Task: estimate the r²SCAN+rVV10 result for Gd on Al's site in GaAlSb2 (space group P-4m2) (an ordered alloy).
Answer: dNN(Gd–Ga) at q = 0 2.96 angstrom and off-center distance of the Gd dopant, charge state 0 2.31 angstrom